First-principles data

Calculations on Mo3ReS4Se4 (P3m1) with DFT (PBE) (remark: doubtful: it includes the strain energy of another functional's geometry) yield a formation energy of -0.63 eV/atom. With MACE-MPA-0 (machine-learned potential), we obtain for Zr6AlSiC4 (P-6m2) a Voigt–Reuss–Hill shear modulus of 114.8 GPa, an E_VRH of 282.5 GPa, an elastic stiffness c11 of 324.5 GPa, an elastic stiffness c12 of 101.3 GPa, an elastic stiffness c13 of 100.6 GPa and an elastic stiffness c33 of 315.5 GPa. Calculations on Ru9Rh (P-6m2) with PET-OMat-S (machine-learned potential) (remark: without LO-TO splitting) yield a highest Γ-point phonon frequency of 253 cm^-1. With HSE06@PBE, we obtain for Cs2FBr (P4/mmm) a calculated minimum vertical band gap of 5.843 eV. Calculations on AlBNP (P-6m2) with PET-OMat-S+D3(BJ) (machine-learned potential) yield a lowest optical phonon frequency at Γ (imaginary shown as negative) of 47.28 cm^-1. Calculations on Hf2CrN3 (P-3m1) with SevenNet-l3i5 (machine-learned potential) yield a lowest optical phonon frequency at Γ (imaginary shown as negative) of 66.17 cm^-1. Calculations on ordered Si2.5Ge0.5C2 (Imm2) (-3% [010] uniaxial strain) with PET-OMat-S (machine-learned potential) yield an average volume per atom of 11.9 A^3/atom. Calculations on antifluorite Li2Se (Fm-3m) (+1.5% biaxial strain in the (110) plane, other dimensions held) with DFT (PBE) (remark: without LO-TO splitting) yield a highest Γ-point phonon frequency of 329 cm^-1. Calculations on HfTaNb2N4 (R-3m) with AM05 (remark: doubtful: it includes the strain energy of another functional's geometry) yield a formation energy of -1.26 eV/atom. With DFT (PBE), we obtain for Ta2O5 (Cmmm) (+1.5% [100] uniaxial strain) a longest O–X distance (X = first-shell neighbor) of 2.209 Å and a mean lateral strain ε_lat of -0.421 %. Calculations on TaNbO5 (P1) with DFT (PBE) yield a directional harmonic mean hole mass ⟨1/mh*⟩⁻¹ of 1.993 m_0. Calculations on Ta (Fm-3m) with AM05 (remark: doubtful: the cell is unstable against strain in DFT) yield an elastic stiffness c11 of 107.8 GPa, an elastic stiffness c12 of 248.4 GPa and an elastic stiffness c44 of 58.17 GPa. With DFT (PBE), we obtain for YLaAl2O6 (P-3m1) a calculated minimum vertical band gap of 3.645 eV. With DFT (PBEsol), we obtain for double perovskite Ba2ZnMoO6 ((001) biaxial strain, ε∥ = -2.25%, ε⊥ = 0) an average electron effective mass of 1.40 m_0. With optB88-vdW, we obtain for NbWS4 (P-6m2) a formation energy of -1.18 eV/atom. With DFT (PBEsol), we obtain for MnCo7 (P4/mmm) ((001) biaxial strain, ε∥ = +3%, ε⊥ = 0) a total magnetic moment per atom of 1.91 Bohr magnetons per atom.